First-principles data

Compound, Symmetry, System, Method, Remark, Result
Co3 Fe1 Ni3 Pt1, P-4m2, "Mn_Co defect (next to 4 Co, 4 Ni and 4 Pt), substitution level 1/12", DFT-PBEsol, -, N(E) within ~0.4 eV of EF 1.123 states/eV per atom; spin polarization ratio near the Fermi energy -48.00 %; total magnetic moment per cell 40.82 Bohr magnetons; maximum spin magnetic moment on a single atom 2.994 Bohr magnetons
Li5Sn2, R-3m, "(0001) surface, 6.6 Å film", PBE+SOC, doubtful: it includes the strain energy of another functional's geometry, γ_surf 0.7 J/m^2
MnAu2, I4/mmm, "Ag substituting for Au, 1 in 18", DFT-PBE, -, a 3.385 angstrom; unit-cell edge length c 8.827 angstrom; mean distance between the dopant and its 10 nearest neighbours 2.850 angstrom; ΔV/V (per-atom volumes) -0.015 %
Cd2HgCl6, C2/m, "sheet, 1 layer", DFT (LDA), -, E_vac − E_CBM 4.8 eV